Calculated properties

When TlCd2InF8 (P2/m) is calculated with DFT (r2SCAN), the formation enthalpy is -2.44 eV/atom.